Computed values

Crystal  Symmetry  Method  Result
KAgNi₂F₆  P4/mmm  r²SCAN linear response  magnon bandwidth from linear-response theory 115 meV; Curie-Weiss temperature from linear response -424 K; spin-wave velocity (linear response) 40.3 km s⁻¹; linear-response MFA antiferromagnetic transition temperature T_N 417 K
Na2CoFe2O5  Pc  r²SCAN  maximum atomic magnetic moment μ_max 3.51 μ_B; magnetization 0.00 T; energetic preference for ferromagnetism over the lowest-lying alternative ordering -278.1 meV per magnetic atom
Cu₂TeS₃  Cc  r²SCAN  heat of formation -0.1 eV per atom
LaRhSn  C2/m  r²SCAN  crystallographic density Dx 8.16 g cm⁻³; cohesive energy of the solid 5.15 eV per atom; electronic DOS g(EF) 0.33 per eV per atom